Computed values

Task: estimate the r2SCAN molecular dynamics result for one impact of a neutral 25 eV Ar atom on amorphous SiO2 with 4.1 Si-CH3 per nm² (incident along the normal, on a line that passes 0.98 Å from H 1.2 Å above the top and 1.54 Å from H 1.4 Å above the top, slab at 0 K) (remark: not checked against measurements; the total energy wasn't well conserved; one trajectory, not a mean; a learned potential made the glass).
Answer: kinetic energy of the reflected Ar 1.14 eV and share of its energy that the reflected Ar keeps 4.6 %